{"formula": "GeSi4C", "sg": "No. 156", "xc": "r2SCAN+rVV10", "density [g/cm³]": 3.187, "mean distance to the nearest neighbour [Å]": 2.133, "lattice constant a [Å]": 3.351, "lattice constant c [Å]": 21.11, "mean distance from the Ge site to its first shell of neighbours [Å]": 2.263}
{"formula": "MgIn2O4", "sg": "No. 64", "xc": "SevenNet-l3i5 (machine-learned potential)", "volume [Å³/atom]": 12.9}
{"formula": "La3In2Ge4", "sg": "No. 12", "xc": "PET-OMAD-S (machine-learned potential)", "volume [Å³/atom]": 24.6}
{"formula": "Al2Ga2S5Se", "sg": "C2", "case": "+1.5% biaxial strain in the (001) plane", "xc": "SCAN", "computed band gap [eV]": 1.51}